First-principles data

1. Na2RaSnSe4 (I-42m): PBEsol density 4.868 g/cm³, mean distance to the nearest neighbour 2.727 Å, lattice constant a 7.607 Å, lattice constant c 8.331 Å, mean distance from Na to its 4 nearest neighbours 2.831 Å
2. Rh2Ni3 (R-3m): SevenNet-l3i5 (machine-learned potential) bulk modulus 219 GPa
3. NaTi2Cl6 (P-31m), neutral O_i defect, 27-atom supercell: r2SCAN largest shift of a host atom 1.706 Å
4. MnGaGe (P4/nmm), Sn substituting for Ge, 1 in 8: PBEsol density of states within about 0.4 eV of the Fermi level 0.583 states/eV per atom, spin polarisation near the Fermi level -37.06 %, net spin moment of the cell 13.67 μB, largest spin moment on one atom 1.841 μB
5. BaAg2VSe3S (P1): SevenNet-l3i5 (machine-learned potential) (remark: doubtful: it relaxed to a cell whose proportions differ from the given one's by over 8%) transverse speed of sound in a polycrystal 1.460 km/s, elastic Debye temperature 161.3 K
6. CaCoMnGe2 (I-4m2): r²SCAN+rVV10 (remark: doubtful) density of states within about 0.4 eV of the Fermi level 0.412 states/eV per atom, spin polarisation near the Fermi level 4.83 %, largest spin moment on one atom 3.439 μB
7. Ga4Al2AsSb5 (P1): HSE06 theoretical widest gap near the Fermi level 1.134 eV, theoretical gap between filled and empty levels 1.134 eV
8. FrTl2Cl3(100) (I4/mmm), film 9.4 angstroms in thickness: mBEEF ionization potential 5.78 eV
9. YScN2 (Pmmm), neutral Va_Y defect (site 1 of 2), 24-site supercell, all Δμ = 0 relative to the elemental phases: LDA (remark: doubtful: it includes the strain energy of another functional's geometry) defect formation energy 9.68 eV
10. Cu2CdSnSe2Te2 (Fmm2), I substituting for Te, 1 in 8: PBEsol (remark: doubtful: the average over energy may be far from the value at the Fermi level itself, and can even change the other way) density of states within about 0.4 eV of the Fermi level 0.183 states/eV per atom
11. kesterite-type CZGeS, Be_Zn defect, 1 in every 4 substituted: WC (remark: doubtful: it includes the strain energy of another functional's geometry) substitution energy -0.47 eV
12. MgLa2Si2 (P4/mbm), Ca substituting for La, 1 in 12: BEEF-vdW (remark: doubtful: it includes the strain energy of another functional's geometry) substitution energy 0.71 eV
13. ZrHf2Se3S3 (Cm): HSE06+D3(BJ) hole mass (harmonic mean over directions) 0.639 m_e
14. Ta2NbMoS8 (Pmm2), Te_S defect (next to 2 Mo and 1 Ta), 1 in every 16 substituted: r2SCAN (remark: doubtful: it includes the strain energy of another functional's geometry) substitution energy 0.99 eV
15. Cu5ZnO8 (I-4m2), Cd_Cu defect (4-fold site), 1 in every 10 substituted: PBEsol density of states within about 0.4 eV of the Fermi level 0.658 states/eV per atom, spin polarisation near the Fermi level 18.33 %, net spin moment of the cell 11.75 μB, largest spin moment on one atom 0.702 μB
16. CoC14N2H18O5 (Pm), P substituting for O (site 1 of 5), 1 in 5: HLE17 (remark: doubtful) theoretical widest gap near the Fermi level 0.695 eV
17. SrCuBi (R3m): PBEsol lowest optical phonon at the zone centre (negative if imaginary) 45.30 cm⁻¹
18. Au2AgSn (P4/mmm), Pd_Ag defect, 1 in every 8 substituted: HSE06 density of states within about 0.4 eV of the Fermi level 0.262 states/eV per atom
19. Cs2Rb2HgBi2 (R-3m), (11-20) surface, 9.5 Å film: HSE06 surface energy 0.20 J/m²
20. W2Pt4Ni3(001) (C2/m), film 15.1 angstroms in thickness: PET-OMat-S (machine-learned potential) surface energy 2.22 J/m²
21. BaCuGe3 (I4mm), La_Ba defect, 1 in every 5 substituted: PBEsol+D3(BJ) (remark: doubtful: it includes the strain energy of another functional's geometry) substitution energy -0.33 eV
22. HfSeTe (F-43m), (100) surface, 9.7 Å film: HISS theoretical smallest direct gap 0.591 eV
23. PdAg(11-20) (P-6m2), film 4.2 angstroms in thickness: HSE06 work function 4.20 eV
24. NaMnSi2O6 clinopyroxene, Pt_Mn defect, 1 in every 4 substituted: HSE06 lattice constant a 9.719 Å, lattice constant b 8.899 Å, lattice constant c 5.331 Å, mean distance from the doped site to its 6 nearest neighbours 2.000 Å, change in volume per atom 2.884 %